Simulation summary

compound & case & theory & remark & log₁₀ of the uptake-rate ratio of WC(0001) to SiO2 at 250 °C & log₁₀ of the uptake-rate ratio of WC(0001) to SiO2 at 400 °C & log₁₀ of the uptake-rate ratio of WC(0001) to SiO2 at 550 °C \\
\hline
bare WC(0001), ending in W versus amorphous SiO2 with 4.1 OH per nm² & initial uptake of MoCl5 after the inhibitor aniline (100 Pa; a layer with a one-molecule gap in each cell wherever it stays), precursor at 10 Pa & transition-state theory on rev-vdW-DF2//r²SCAN+rVV10 (no better than guessing on published processes) & this method missed its lab check on sticking probabilities; first steps on ideal surfaces, not a film's selectivity; one patch of a glass that a learned potential made; the slab has a lower form; this approach missed its lab check on selectivity; uptake on SiO2 may be too low; uptake on WC(0001) is rough & 2 & 2.5 & 2.8 \\